Simulation summary

amorphous oxide with a metal composition of In:Ga:Zn = 10:1:1, O atom (bonded to 3 In and 1 Ga at 1.87 to 2.25 Å), pristine structure from quench run 1; LAK on r2SCAN geometries (remark: such values missed their lab check; a learned potential made the glass); quadrupole coupling C_Q of ¹⁷O: 1.76 MHz
gas-phase reaction e + MoO2FCl → MoO2Cl + F⁺ + 2e; ωB97M-V//ωB97X-D3(BJ) (remark: not checked against measurements); thermochemical threshold energy at 0 K: 22.91 eV
the gas-phase ion-pair formation e⁻ + TeMe(NHMe) → Te(NHMe)⁺ + CH3⁻ + e⁻; B2GP-PLYP-D3(BJ)//ωB97X-D3(BJ) (remark: not checked against measurements; a ground state's spin is unsure); thermochemical threshold energy at 0 K: 9.81 eV
splitting of Al(CH3)3Cl* into Al(CH3)2Cl* + CH3* on the mixed aluminum/cobalt-terminated CoAl(110) surface; rev-vdW-DF2 (remark: this method missed its lab check; no saddle, as the path falls straight to the products; further bonds break past the saddle); energy of the proposed path's top above the adsorbed reactant: 0.28 eV
aqueous-phase ligand exchange between [MoO2(OH)2(H2O)] and C9H7NO yielding [MoO2(C9H6NO)(OH)(H2O)] + H2O, ligand, in any protonation state: 8-hydroxyquinolinate; ωB97M-V/SMD//B3LYP-D4 with no outer waters (remark: not checked against measurements, and ωB97M-V/SMD's mean absolute error on binding constants is 8.1 log units); log10 of the equilibrium constant at 25 °C: 5.5; standard Gibbs energy of reaction at 25 °C: -31.3 kJ/mol
amorphous In-Ga-Zn oxide (In:Ga:Zn = 1:4:1), O atom (neighbours Ga at 1.86 Å (which has 3 O), Ga at 1.90 Å (5 O), Ga at 1.90 Å (4 O); 2.12 Å from the defect) at an O vacancy (charge +1; the missing O was bonded to 3 Ga; nearest metals Ga at 1.6 Å, Ga at 1.8 Å, Ga at 2.4 Å, Ga at 3.6 Å and Ga at 3.7 Å); LAK on r2SCAN geometries (remark: a learned potential made the glass; this form is never the stable one in HSE06); net s spin on the atom (in its PAW sphere): 0.008 electrons; net p spin on the atom (in its PAW sphere): 0.058 electrons
carbon-depositing step CCCC* → CCC* + C* on silicon-terminated NbSi2(10-12); harmonic transition-state theory on r2SCAN+rVV10//rev-vdW-DF2 (remark: the same calculation in rev-vdW-DF2 missed its lab check on barriers; the surface itself rearranges; a lower minimum than the products' lies just after the saddle); log10 of the backward rate constant in s⁻¹ (300 °C, per site at unit coverages): 3.0
beryllium-doped HfO2, monoclinic P21/c polymorph, 3.12% cation-site substitution, 1.56% of O sites vacant as compensation, 0 GPa, Hf31BeO63 quasirandom supercell, single configuration; r2SCAN+rVV10 (remark: not checked against measurements); shortest edge of the pseudocubic cell: 5.084 Å; middle edge of the pseudocubic cell: 5.174 Å; longest edge of the pseudocubic cell: 5.270 Å